Relaxed structures from a DFT study of SiH4 adsorbed on Mo(321) precovered with 3.0 (CH3)3CN per nm²

They can include metastable forms and reference structures, such as a clean host or a free molecule. Learned potentials proposed many of the starting structures, and made any amorphous part.

A slab (C20H49Mo99N5Si), relaxed in rev-vdW-DF2 with the first 45 atoms held:
174
Lattice="13.6343 0 0 -5.9991 12.2436 0 0 0 30" pbc="T T F"
Mo 0 0 6
Mo 2.363 1.36 6
Mo 4.727 2.721 6
Mo 7.09 4.081 6
Mo 9.453 5.442 6
Mo -1.818 6.802 6
Mo 0.545 8.162 6
Mo 2.909 9.523 6
Mo 5.272 10.883 6
Mo 9.271 0.291 6.841
Mo 11.635 1.652 6.841
Mo 0.364 3.012 6.841
Mo 2.727 4.373 6.841
Mo 5.09 5.733 6.841
Mo 7.453 7.093 6.841
Mo -3.818 8.454 6.841
Mo -1.454 9.814 6.841
Mo 0.909 11.175 6.841
Mo 4.908 0.583 7.683
Mo 7.272 1.943 7.683
Mo 9.635 3.304 7.683
Mo -1.636 4.664 7.683
Mo 0.727 6.025 7.683
Mo 3.09 7.385 7.683
Mo 5.454 8.745 7.683
Mo 7.817 10.106 7.683
Mo -3.454 11.466 7.683
Mo 0.545 0.875 8.525
Mo 2.909 2.235 8.525
Mo 5.272 3.595 8.525
Mo 7.635 4.956 8.525
Mo 9.998 6.316 8.525
Mo -1.272 7.677 8.525
Mo 1.091 9.037 8.525
Mo 3.454 10.397 8.525
Mo 5.817 11.758 8.525
Mo 9.817 1.166 9.366
Mo 12.18 2.526 9.366
Mo 0.909 3.887 9.366
Mo 3.272 5.247 9.366
Mo 5.636 6.608 9.366
Mo 7.999 7.968 9.366
Mo -3.272 9.328 9.366
Mo -0.909 10.689 9.366
Mo 1.454 12.049 9.366
Mo 3.085 0.119 10.217
Mo 5.449 1.467 10.211
Mo 7.821 2.836 10.212
Mo 10.18 4.192 10.202
Mo -1.081 5.551 10.223
Mo 1.283 6.919 10.222
Mo 3.657 8.283 10.23
Mo 6.018 9.639 10.219
Mo -5.272 10.985 10.238
Mo 5.846 4.499 11.031
Mo -3.047 7.213 11.041
Mo 12.396 0.415 11.097
Mo 1.113 1.771 11.073
Mo 3.472 3.121 11.081
Mo 8.198 5.857 11.063
Mo -0.708 8.561 11.07
Mo 1.671 9.946 11.068
Mo 4.03 11.299 11.067
Mo 7.975 0.713 11.899
Mo 10.386 2.074 11.899
Mo -0.895 3.42 11.889
Mo 1.464 4.77 11.913
Mo 3.838 6.128 11.898
Mo 6.2 7.522 11.913
Mo 8.585 8.854 11.902
Mo -2.704 10.218 11.915
Mo -0.368 11.571 11.851
Mo 6.027 2.344 12.743
Mo 10.739 5.099 12.746
Mo 3.675 1.016 12.785
Mo 8.359 3.738 12.753
Mo -0.518 6.432 12.792
Mo 1.843 7.815 12.759
Mo 4.214 9.121 12.788
Mo -4.625 11.865 12.789
Mo 6.577 10.554 12.877
Mo 4.053 3.966 13.445
Mo 12.904 1.208 13.541
Mo 6.344 5.332 13.537
Mo 8.793 6.701 13.464
Mo -0.123 9.445 13.466
Mo 2.173 10.794 13.461
Mo 4.426 12.17 13.517
Mo 1.579 2.593 13.599
Mo -2.525 8.06 13.576
Mo 10.841 2.913 14.223
Mo 2.031 5.546 14.222
Mo 6.81 8.237 14.242
Mo -2.071 11.031 14.237
Mo 6.158 0.175 14.349
Mo 8.515 1.562 14.318
Mo -0.526 4.19 14.255
Mo 4.268 6.893 14.274
Mo -4.573 9.621 14.3
N 6.138 11.784 14.588
N 1.244 3.927 15.305
N 6.085 6.574 15.304
N -2.759 9.327 15.316
N 7.339 0.901 15.789
H 8.002 4.642 15.94
H 8.616 6.312 16.037
H 5.776 9.414 15.998
H -0.486 7.977 16.051
H 4.329 10.426 16.078
C 6.196 11.557 16.057
H -5.32 12.13 16.127
H 7.993 10.348 16.157
H 12.055 1.461 16.441
H 3.631 3.332 16.371
H 5.63 4.15 16.424
H -0.281 9.728 16.357
C 5.362 10.338 16.448
H 10.512 0.591 16.524
H 2.634 1.869 16.481
C 7.967 5.567 16.537
H -2.732 6.862 16.489
C 7.641 11.351 16.515
C 6.536 6.106 16.645
C -0.783 8.81 16.713
C -2.308 8.991 16.696
C 11.581 0.525 16.776
C 1.525 3.724 16.752
C 2.788 2.874 16.91
H 2.492 5.686 16.915
H 0.266 1.985 17.019
C 5.617 4.988 17.14
H 4.584 5.351 17.233
C -2.966 7.694 17.174
H 9.577 7.815 17.213
H 5.21 0.217 17.274
C 7.283 0.874 17.257
H 5.414 1.983 17.346
H -0.592 3.534 17.264
H 0.759 5.681 17.337
H 7.173 8.079 17.333
H 1.259 10.938 17.333
H -2.338 11.101 17.263
C 0.359 2.998 17.427
C 1.695 5.103 17.413
H 2.885 11.647 17.448
H 9.162 1.961 17.524
H 7.712 2.991 17.503
H 8.401 5.364 17.531
H 5.359 10.199 17.541
C 6.493 7.269 17.645
C -2.712 10.135 17.639
H 7.712 11.314 17.615
C 5.821 1.027 17.701
H 5.475 7.679 17.719
H -0.417 8.592 17.73
H -3.806 10.202 17.717
C 8.111 2.027 17.843
C 1.838 11.772 17.755
H 11.685 0.441 17.87
H 3.065 2.766 17.971
H 5.944 4.616 18.125
H -2.61 7.429 18.183
H 0.528 2.921 18.514
H 1.961 5.005 18.478
H 6.804 6.925 18.644
H -2.302 9.975 18.648
H 5.733 0.988 18.8
H 8.082 2.005 18.944
H 1.787 11.718 18.854
H 2.71 2.312 21.057
H 3.04 4.705 21.33
H 0.806 3.758 21.489
Si 2.247 3.527 21.785
H 2.433 3.335 23.25

A slab (C20H49Mo99N5Si), relaxed in rev-vdW-DF2 with the first 45 atoms held:
174
Lattice="13.6343 0 0 -5.9991 12.2436 0 0 0 30" pbc="T T F"
Mo 0 0 6
Mo 2.363 1.36 6
Mo 4.727 2.721 6
Mo 7.09 4.081 6
Mo 9.453 5.442 6
Mo -1.818 6.802 6
Mo 0.545 8.162 6
Mo 2.909 9.523 6
Mo 5.272 10.883 6
Mo 9.271 0.291 6.841
Mo 11.635 1.652 6.841
Mo 0.364 3.012 6.841
Mo 2.727 4.373 6.841
Mo 5.09 5.733 6.841
Mo 7.453 7.093 6.841
Mo -3.818 8.454 6.841
Mo -1.454 9.814 6.841
Mo 0.909 11.175 6.841
Mo 4.908 0.583 7.683
Mo 7.272 1.943 7.683
Mo 9.635 3.304 7.683
Mo -1.636 4.664 7.683
Mo 0.727 6.025 7.683
Mo 3.09 7.385 7.683
Mo 5.454 8.745 7.683
Mo 7.817 10.106 7.683
Mo -3.454 11.466 7.683
Mo 0.545 0.875 8.525
Mo 2.909 2.235 8.525
Mo 5.272 3.595 8.525
Mo 7.635 4.956 8.525
Mo 9.998 6.316 8.525
Mo -1.272 7.677 8.525
Mo 1.091 9.037 8.525
Mo 3.454 10.397 8.525
Mo 5.817 11.758 8.525
Mo 9.817 1.166 9.366
Mo 12.18 2.526 9.366
Mo 0.909 3.887 9.366
Mo 3.272 5.247 9.366
Mo 5.636 6.608 9.366
Mo 7.999 7.968 9.366
Mo -3.272 9.328 9.366
Mo -0.909 10.689 9.366
Mo 1.454 12.049 9.366
Mo 3.085 0.118 10.217
Mo 5.449 1.465 10.212
Mo 7.821 2.836 10.212
Mo 10.179 4.192 10.201
Mo -1.082 5.551 10.222
Mo 1.283 6.918 10.221
Mo 3.657 8.283 10.228
Mo 6.018 9.639 10.218
Mo -5.272 10.985 10.238
Mo 5.846 4.498 11.03
Mo -3.049 7.214 11.039
Mo 12.395 0.414 11.097
Mo 1.114 1.77 11.074
Mo 3.471 3.12 11.08
Mo 8.198 5.857 11.062
Mo -0.709 8.56 11.069
Mo 1.671 9.947 11.068
Mo 4.031 11.299 11.067
Mo -0.368 11.57 11.849
Mo 7.974 0.714 11.899
Mo 10.384 2.073 11.9
Mo -0.895 3.419 11.888
Mo 1.464 4.77 11.913
Mo 3.838 6.127 11.898
Mo 6.2 7.522 11.911
Mo 8.585 8.854 11.903
Mo -2.704 10.217 11.916
Mo 6.025 2.344 12.741
Mo 10.739 5.098 12.745
Mo 3.674 1.013 12.787
Mo 8.359 3.739 12.752
Mo -0.519 6.432 12.788
Mo 1.843 7.814 12.757
Mo 4.213 9.12 12.787
Mo -4.624 11.866 12.79
Mo 6.577 10.552 12.876
Mo 4.053 3.963 13.444
Mo 12.904 1.207 13.54
Mo 6.345 5.328 13.536
Mo 8.793 6.701 13.462
Mo -0.121 9.443 13.462
Mo 2.174 10.793 13.459
Mo 4.424 12.17 13.517
Mo 1.579 2.593 13.599
Mo -2.523 8.058 13.578
Mo 10.841 2.913 14.221
Mo 2.032 5.546 14.221
Mo 6.808 8.235 14.241
Mo -2.069 11.022 14.24
Mo 6.157 0.17 14.347
Mo 8.511 1.561 14.32
Mo -0.527 4.192 14.252
Mo 4.27 6.891 14.273
Mo -4.572 9.62 14.3
N 6.136 11.782 14.585
N 1.239 3.93 15.303
N 6.089 6.568 15.3
N -2.761 9.315 15.319
N 7.332 0.898 15.789
H 8.008 4.643 15.945
H 8.617 6.314 16.047
H 5.769 9.408 15.994
H -0.516 7.901 16.061
H 4.324 10.423 16.07
C 6.193 11.551 16.054
H -5.321 12.118 16.127
H 7.985 10.337 16.156
H -0.26 9.651 16.327
H 12.049 1.456 16.44
H 3.62 3.344 16.379
H 5.637 4.143 16.413
C 5.357 10.333 16.442
H 10.508 0.583 16.522
H 2.627 1.878 16.492
C 7.968 5.567 16.543
H -2.764 6.854 16.53
C 7.638 11.341 16.515
C 6.535 6.101 16.643
C -0.785 8.756 16.706
C -2.305 8.978 16.699
C 11.578 0.519 16.775
C 1.511 3.729 16.752
C 2.777 2.885 16.917
H 2.466 5.697 16.921
H 0.255 1.987 17.002
C 5.616 4.979 17.131
H 4.581 5.339 17.218
C -2.991 7.703 17.196
H 9.553 7.842 17.222
H -2.27 11.091 17.244
H 5.199 0.234 17.267
C 7.277 0.871 17.256
H -0.607 3.532 17.254
H 0.73 5.682 17.329
H 7.161 8.075 17.339
H 1.234 10.934 17.323
H 5.418 1.996 17.351
C 0.345 2.998 17.418
C 1.668 5.11 17.412
H 2.865 11.63 17.443
H 9.165 1.941 17.533
H 7.724 2.983 17.506
H 8.398 5.364 17.538
H 5.35 10.195 17.535
C 6.481 7.262 17.644
C -2.671 10.142 17.632
H 7.706 11.303 17.614
C 5.817 1.035 17.7
H 5.461 7.669 17.712
H -0.418 8.551 17.726
H -3.763 10.243 17.716
C 1.819 11.762 17.749
C 8.114 2.015 17.846
H 11.682 0.434 17.868
H 3.051 2.783 17.98
H 5.939 4.606 18.117
H -2.648 7.453 18.213
H 0.51 2.915 18.504
H 1.925 5.013 18.48
H 6.786 6.918 18.645
H -2.259 9.98 18.641
H 5.727 0.989 18.798
H 1.766 11.703 18.849
H 8.079 1.991 18.947
H -1.092 5.98 20.364
H -1.392 8.342 20.849
Si -1.022 7.02 21.43
H 0.365 7.087 21.966
H -1.966 6.676 22.528

A slab (C20H45Mo99N5), relaxed in rev-vdW-DF2 with the first 45 atoms held:
169
Lattice="13.6343 0 0 -5.9991 12.2436 0 0 0 27.5" pbc="T T F"
Mo 0 0 6
Mo 2.363 1.36 6
Mo 4.727 2.721 6
Mo 7.09 4.081 6
Mo 9.453 5.442 6
Mo -1.818 6.802 6
Mo 0.545 8.162 6
Mo 2.909 9.523 6
Mo 5.272 10.883 6
Mo 9.271 0.291 6.841
Mo 11.635 1.652 6.841
Mo 0.364 3.012 6.841
Mo 2.727 4.373 6.841
Mo 5.09 5.733 6.841
Mo 7.453 7.093 6.841
Mo -3.818 8.454 6.841
Mo -1.454 9.814 6.841
Mo 0.909 11.175 6.841
Mo 4.908 0.583 7.683
Mo 7.272 1.943 7.683
Mo 9.635 3.304 7.683
Mo -1.636 4.664 7.683
Mo 0.727 6.025 7.683
Mo 3.09 7.385 7.683
Mo 5.454 8.745 7.683
Mo 7.817 10.106 7.683
Mo -3.454 11.466 7.683
Mo 0.545 0.875 8.525
Mo 2.909 2.235 8.525
Mo 5.272 3.595 8.525
Mo 7.635 4.956 8.525
Mo 9.998 6.316 8.525
Mo -1.272 7.677 8.525
Mo 1.091 9.037 8.525
Mo 3.454 10.397 8.525
Mo 5.817 11.758 8.525
Mo 9.817 1.166 9.366
Mo 12.18 2.526 9.366
Mo 0.909 3.887 9.366
Mo 3.272 5.247 9.366
Mo 5.636 6.608 9.366
Mo 7.999 7.968 9.366
Mo -3.272 9.328 9.366
Mo -0.909 10.689 9.366
Mo 1.454 12.049 9.366
Mo 3.101 0.116 10.222
Mo 5.431 1.458 10.236
Mo 7.805 2.817 10.213
Mo 10.173 4.2 10.214
Mo -1.084 5.561 10.216
Mo 1.276 6.925 10.2
Mo 3.623 8.266 10.224
Mo 5.999 9.646 10.206
Mo -5.266 11.004 10.222
Mo 12.391 0.423 11.061
Mo 1.123 1.778 11.063
Mo 3.481 3.136 11.083
Mo 5.844 4.493 11.071
Mo 8.21 5.838 11.052
Mo -3.054 7.239 11.065
Mo -0.687 8.582 11.072
Mo 1.661 9.946 11.104
Mo 4.014 11.291 11.073
Mo 10.338 2.042 11.847
Mo 8.53 8.844 11.844
Mo 7.988 0.703 11.902
Mo -0.951 3.433 11.886
Mo 1.47 4.811 11.876
Mo 3.846 6.153 11.882
Mo 6.213 7.505 11.879
Mo -2.738 10.262 11.925
Mo -0.366 11.579 11.909
Mo 10.73 5.045 12.749
Mo -0.538 6.434 12.749
Mo 4.272 9.122 12.735
Mo -4.709 11.842 12.743
Mo 6.086 2.301 12.786
Mo 8.417 3.698 12.773
Mo 6.581 10.495 12.772
Mo 3.659 0.994 12.92
Mo 1.842 7.776 12.858
Mo 12.854 1.264 13.428
Mo 8.7 6.715 13.441
Mo -2.57 8.055 13.445
Mo 4.513 12.143 13.449
Mo 1.499 2.662 13.474
Mo 3.998 3.904 13.515
Mo 6.332 5.307 13.483
Mo -0.263 9.463 13.542
Mo 2.166 10.73 13.541
Mo 4.466 6.914 14.172
Mo 6.796 8.344 14.243
Mo 8.611 1.505 14.312
Mo -0.384 4.293 14.308
Mo 1.997 5.568 14.253
Mo -4.593 9.662 14.321
Mo 6.208 0.199 14.438
Mo 10.903 2.891 14.366
Mo -2.166 11.009 14.397
N 3.179 2.321 14.593
N 1.487 8.997 14.561
N 7.487 0.898 15.845
N -1.637 3.805 15.774
N -3.408 10.257 15.805
H 0.983 6.707 15.852
H 1.749 0.493 16.022
H 2.826 6.907 16.019
C 1.656 8.766 16.024
H 3.802 9.15 16.049
H 0.91 2.066 16.141
C 3.088 2.211 16.075
H 5.214 1.937 16.214
H 4.281 0.4 16.253
H 2.224 4.191 16.341
C 1.818 7.279 16.338
H 2.796 10.593 16.307
H -0.485 8.675 16.369
C 1.796 1.493 16.476
H 4.024 4.155 16.485
C 2.883 9.52 16.541
H 0.211 10.303 16.546
C 4.299 1.46 16.595
C 3.096 3.61 16.718
H 10.101 5.48 16.674
H -1.101 6.259 16.723
C 0.387 9.236 16.745
H 9.524 7.832 16.801
H 9.833 1.68 16.884
H 7.679 3.294 16.851
H 7.83 9.653 16.949
H -2.39 8.141 17.133
H 9.69 3.829 17.18
C -1.81 4.252 17.163
C -3.651 9.921 17.224
C 7.754 1.148 17.28
H 3.605 12.216 17.299
C 10.364 4.672 17.374
H 0.157 5.155 17.358
C -0.899 5.453 17.445
H 1.749 7.07 17.417
C -3.413 8.414 17.425
H -5.343 11.304 17.433
C 9.264 0.991 17.53
H 1.737 1.395 17.573
C 7.352 2.599 17.638
H 2.991 9.403 17.632
C 8.518 10.24 17.585
H 4.327 1.446 17.695
H 6.268 2.708 17.753
H 2.988 3.534 17.813
H 0.465 9.082 17.834
H 11.659 2.192 17.885
H -1.668 10.545 17.881
H 5.952 0.115 17.994
H -0.345 2.885 18.012
C -1.417 3.107 18.114
H 1.446 11.399 18.114
H -2.934 11.781 18.111
C 7.025 0.165 18.208
C -2.719 10.706 18.155
H 10.197 5.023 18.406
H -1.068 5.841 18.463
H -3.563 8.132 18.48
H 9.509 1.216 18.581
H 7.821 2.894 18.59
H 8.315 9.979 18.636
H -1.616 3.393 19.159
H -2.858 10.374 19.196
H 7.149 0.484 19.256
